{"formula": "surface-fluorinated (1̄11)-oriented monoclinic HfO₂ (fluorine areal density 18.3 nm⁻²)", "case": "surface Hf atom (bonded to 3 O and 4 F, and to Cl of the adsorbate; 2.0 Å below the adsorbate-free surface's top heavy atom) beside intact adsorbed ZrCl4, coverage 0.76 per nm²", "xc": "HSE06 ΔSCF on r2SCAN+rVV10 geometries", "remark": "its lab check passed, but had no case like this; the surface is metastable, as it has a lower form; partly dissociated, with a bond stretched by over 18%; less sure, as electrons probably drifted into a level that the hole pulls down; less sure for a transition metal in a compound", "Hf 4f7/2 CLS relative to the substrate component [eV]": 1.05}